Computed values

Task: estimate the PBEsol + non-self-consistent spin-orbit coupling result for Pt (space group #225) (remark: not checked against measurements).
Answer: area-normalized bulk ballistic conductance G_bal/A along [10-1] at room temperature 1.76 ×10¹⁵ S/m²

Q: What does r2SCAN give for Ta (space group #229) (remark: not checked against measurements)?
A: The area-normalized bulk ballistic conductance G_bal/A along [100] at room temperature is 1.76 ×10¹⁵ S/m².